First-principles data

Calculations on As–Sb–Se glass (33 at.% As, 26 at.% Sb and 41 at.% Se) with r²SCAN+rVV10 (remark: a learned potential made the glass) yield a harmonic heat capacity (100 K) of 0.206 J/(g K), a harmonic heat capacity (150 K) of 0.241 J/(g K), a harmonic heat capacity (200 K) of 0.257 J/(g K), a harmonic heat capacity (250 K) of 0.265 J/(g K), a harmonic heat capacity (300 K) of 0.270 J/(g K) and a harmonic heat capacity (400 K) of 0.274 J/(g K). Calculations on Zn0.62Ga0.17Si0.12In0.09Ox glass with r²SCAN+rVV10 (remark: a learned potential made the glass) yield a harmonic heat capacity (100 K) of 0.226 J/(g K), a harmonic heat capacity (150 K) of 0.323 J/(g K), a harmonic heat capacity (200 K) of 0.397 J/(g K), a harmonic heat capacity (250 K) of 0.453 J/(g K), a harmonic heat capacity (300 K) of 0.494 J/(g K) and a harmonic heat capacity (400 K) of 0.548 J/(g K). Calculations on amorphous Ge34Se66 with r²SCAN+rVV10 (remark: a learned potential made the glass) yield a harmonic heat capacity (100 K) of 0.216 J/(g K), a harmonic heat capacity (150 K) of 0.262 J/(g K), a harmonic heat capacity (200 K) of 0.285 J/(g K), a harmonic heat capacity (250 K) of 0.298 J/(g K), a harmonic heat capacity (300 K) of 0.306 J/(g K) and a harmonic heat capacity (400 K) of 0.314 J/(g K). With r²SCAN+rVV10, we obtain for amorphous Si78P22 oxide (remark: a learned potential made the glass) a harmonic heat capacity (500 K) of 0.963 J/(g K) and a harmonic heat capacity (600 K) of 1.03 J/(g K).